With r2SCAN meta-GGA, we obtain for YPd2Pt (space group P4/mmm) a volume per atom of 17.2 Å³ per atom.
Calculations on LaB2C2 (space group P4/mbm) with r2SCAN meta-GGA yield a formation energy per atom of -0.52 eV per atom.
With HSE06 hybrid DFT, we obtain for magnesium borohydride (Mg(BH4)2) (space group P-3m1) a calculated lowest direct bandgap of 5.97 eV.
Calculations on TlNi2Se3 (space group P-6m2) with r2SCAN meta-GGA yield a ρ of 7.84 g cm⁻³, a signed distance to the hull of all other phases (positive above) of 68 meV atom⁻¹, an atomisation energy per atom of 3.50 eV per atom and a density of states at the Fermi level of 0.42 per eV per atom.
With r2SCAN meta-GGA, we obtain for ZrNi2Be3 (space group P6/mmm) a ρ of 5.75 g cm⁻³, an atomisation energy per atom of 4.75 eV per atom and a density of states at the Fermi level of 0.759 per eV per atom.
Calculations on RaNiO3 (space group P63/mmc) with r2SCAN meta-GGA yield a total magnetic moment per atom of 0.00 μB/atom.
Calculations on KMoBr4 (space group Cmcm) with r2SCAN+rVV10 yield a ρ of 3.99 g cm⁻³ and an atomisation energy per atom of 3.21 eV per atom.
With r2SCAN+U, we obtain for AlMoO3 (space group R32) a formation energy per atom of -2.61 eV per atom.